First-principles data

Compound; Symmetry; Functional; Result
CaNa2I2Br2; C2/m; r2SCAN+rVV10; mean atomic volume 32.8 A^3/atom
PtRh5Zr2; Pbam; DFT (r2SCAN); calculated E_gap with SO coupling 0.00 eV
LiCo2F6; P42nm; r2SCAN+U shifted to the HSE06 gap; "n_∞ 1.66; electronic dielectric constant 2.77; n at 589 nm 1.66; optical birefringence (λ → ∞) 0.011; birefringence at a wavelength of 589 nm 0.248; lowest photon energy with direct absorption coefficient α_dir ≥ 1 μm⁻¹ 1.97 eV"
La2CF; R-3m; DFT (r2SCAN); "zz component of the La electric-field-gradient tensor in its principal axis system 6.33 ×10²¹ V/m²; η_Q(La) 0.00; absolute value of the nuclear quadrupole coupling constant of lanthanum 31.5 MHz; highest ν_NQR(La) 6.76 MHz; zz component of the C electric-field-gradient tensor in its principal axis system 0.31 ×10²¹ V/m²; η_Q(C) 0.00"
2H-LiNbSe2; P63/mmc; DFT (r2SCAN); "Bader volume averaged over Li sites 3.6 Å^3; Bader volume averaged over Nb sites 14.9 Å^3; Bader volume averaged over Se sites 27.2 Å^3"
TiAcNaO4; P4/nmm; hybrid DFT (HSE06); "calculated smallest valence-to-conduction band separation at the same k-point 4.38 eV; calculated E_gap with SO coupling 4.08 eV; calculated spin-orbit-corrected direct band-gap energy 4.21 eV"
ZnPtSc2; Fm-3m; DFT (r2SCAN); mean atomic volume 17.9 A^3/atom
CdRhDy4; F-43m; DFT (r2SCAN); "real part ε_1 of the complex permittivity for 633 nm light 2.4; imaginary dielectric function ε_2(633 nm) 19"